Simulation summary

When a free-standing (111) film of 5 cation layers cut from polar orthorhombic (Pca21) ZrO2 (polar axis c, with 3 H2O taken up on each face and 1 × (H⁺ taken off on the positive face and H⁺ added on the negative face) per 46 Å² cell) is calculated with one-shot HSE06 on r2SCAN+rVV10 orbitals and geometries (remark: not checked against measurements; sensitive to the arrangement of H), the ionisation energy minus that of the adsorbate-free film (taken from the bulk valence band edge, mean of both sides) is -1.42 eV.
When a free-standing (011) film of 8 cation layers cut from monoclinic (P21/c) Hf0.5Zr0.5O2 (Hf and Zr in alternate planes, with 1 H2O taken up on each face per 38 Å² cell) is calculated with one-shot HSE06 on r2SCAN+rVV10 orbitals and geometries (remark: not checked against measurements; sensitive to the arrangement of H), the ionisation energy minus that of the adsorbate-free film (taken from the bulk valence band edge, mean of both sides) is -0.13 eV.